Computed values

OFR2 gives Ga4 Ge1 S1 Te6 (P-3m1, trigonal) (using the GeIn4STe6 cell parameters) a calculated energy band gap of 0.0 eV.